Calculated properties

DFT-HSE06 run on O vacancy plus added NH near the interface between amorphous HfO₂ and the amorphous In₂O₃ beneath it, 5.4 Å into the amorphous HfO2 from interface 1 (remark: one site in one model; a nearby site is lower; a lower state of another sort isn't counted; a lower structure may be missing; the passivant doesn't stay bonded at the defect; includes a wider rearrangement of the stack; an unsure charge correction; its depth differs with its charge; not checked against measurements) finished: BE w.r.t. free NH radical (EF at amorphous In₂O₃ VB maximum, positive = bound) = 8.88 eV, binding energy with respect to the gas-phase NH radical (positive when bound) for a Fermi level in the middle of the amorphous In₂O₃ band gap = 4.80 eV